We ran r²SCAN on Fe2RhCo [P4/mmm, #123] and found that its net magnetic moment is 2.3 μB/atom. We ran PBEsol on TaTiW2 [F-43m, #216] and found that its volume is 16 Å³/atom. We ran PBE on NiFe [R-3m] and found that its density of states within about 0.2 eV of the Fermi level is 0.909 states/eV per atom, its mean Fermi velocity is 3.432 10⁵ m/s, its spin polarisation near the Fermi level is -62.39 %, its largest spin moment on one atom is 2.551 μB and its energy relative to the P4mm structure is 46.77 meV/atom. Experimentally, Fe0.5Ni0.5 (alloy, Fm-3m) has an ordered moment of 2.54 μB (single crystal, for Fe, 300 K, disordered, neutron scattering). When cesium lead chloride [Pnma, #62] is calculated with r²SCAN, the theoretical band gap is 3.7 eV. We ran PBEsol on InGaSb2 [Pmmn, #59] (at 6 GPa) and found that its density is 7.622 g/cm³, its mean distance to the nearest neighbour is 2.802 Å, its shortest distance from In to its first shell of neighbours is 2.839 Å, its longest distance from In to its first shell of neighbours is 3.025 Å and its change in volume is -22.04 %. We ran PET-OMAD-S (machine-learned potential) on W2GeSiO8 [Pmmm] and found that its bulk modulus is 241 GPa. When TiBiFe2O6 [R3] (-2% biaxial strain in the (11-20) plane) is calculated with PBEsol, the density of states within about 0.2 eV of the Fermi level is 0.751 states/eV per atom, the largest spin moment on one atom is 3.501 μB, the energy relative to the unstrained cell is 5.647 meV/atom and the mean in-plane stress, positive in tension is -3.926 GPa. When HfZrN2 [Fdd2, #43] is calculated with MACE-MPA-0 (machine-learned potential), the formation energy is -1.7 eV/atom. When CoNiSi4 [R-3m] (-0.5% uniaxial strain along [1-100]) is calculated with PBEsol, the volume is 13 Å³/atom. When Sc2AgCu [P4mm, #99] is calculated with PBE, the density of states within about 0.2 eV of the Fermi level is 1.314 states/eV per atom and the mean Fermi velocity is 1.669 10⁵ m/s. When Y3Sc3InN7 [R3m, #160] (-1.5% biaxial strain in the (0001) plane) is calculated with PBE, the theoretical smallest direct gap is 0.783 eV. When Ta2CrN3 [P-62m, #189] is calculated with LAK, the net magnetic moment is 0.3 μB/atom.